Pb3In4O9 [R32], keeping the Ba3In4O9 lattice by DFT-HSE06 → computed smallest direct gap 3.135 eV
Sn2TiO4 [P42/mbc], +3% uniaxial strain along [110] by DFT-r2SCAN → mean electron effective mass 1.26 electron masses
BiSnPS6 [R3] by r²SCAN+D3(BJ) → formation energy -0.27 eV per atom
Pd6NiAg [P4/mmm], uniaxial strain ∥ [001]: +0.5% by WC (remark: doubtful) → net magnetic moment 0.17 μB per atom
Sb2TeSeS [C2/m] by HSE06+D3(BJ) → computed smallest direct gap 0.247 eV
spinel zinc gallate [Fd-3m], (001) in-plane biaxial strain of +1.5% by DFT-r2SCAN → energy relative to the unstrained cell 3.415 meV/atom, mean in-plane stress, positive in tension 3.524 GPa
ZrMn6Ge6 [P6/mmm], parallel magnetic moments by WC → net magnetic moment 0.93 μB per atom
Li9NSe3 [Pm-3m] by DFT-PBEsol → static dielectric constant 10.9
TiNbZn4 [F-43m] by PET-MAD-S 1.6 (machine-learned potential) (remark: without LO-TO splitting) → highest zone-center phonon frequency 326 cm⁻¹
MoAl5 [P6322] by DFT-r2SCAN → density of states within about 0.4 eV of the Fermi level 0.175 states/eV per atom, energy relative to the P321 structure -6.19 meV/atom
L11 PtCu by SevenNet-l3i5 (machine-learned potential) → shear modulus (Hill average) 57.16 GPa, Young's modulus (Hill average) 155.3 GPa, elastic constant C11 289.7 GPa, elastic constant C12 151.4 GPa, elastic constant C13 116.8 GPa, elastic constant C33 296.4 GPa
SrCaPtCuAl4 [P1] by BEEF-vdW (remark: doubtful: it includes the strain energy of another functional's geometry) → energy relative to the Amm2 order 3.729 meV/atom
InGaAs2 [P3m1] by optB88-vdW (remark: without LO-TO splitting) → highest zone-center phonon frequency 235 cm⁻¹
calcium squarate (CaC4O4) [I41/amd], +1.6% uniaxial deformation along [100], cell otherwise fixed by DFT-r2SCAN → energy relative to the unstrained cell 0.991 meV/atom, uniaxial stress, positive in tension 1.781 GPa
hexagonal delafossite YCuO2, (0001) in-plane biaxial strain of -3% by DFT-HSE06 → computed smallest direct gap 4.130 eV, median energy of the optical transitions 9.156 eV, energy relative to the unstrained cell 19.61 meV/atom, mean in-plane stress, positive in tension -6.817 GPa
BaMgO2 [P4/mmm] by HISS → computed smallest direct gap 3.050 eV, shear modulus (Hill average) 54.56 GPa, Young's modulus (Hill average) 138.7 GPa, elastic constant C11 164.5 GPa, elastic constant C12 70.70 GPa, elastic constant C13 62.16 GPa